compound & symmetry & method & mean bond length between the Sc site and its 6 nearest neighbours [angstrom] \\
\hline
CuScW$_2$O$_8$ & C2/c & GGA-PBEsol & 2.100 \\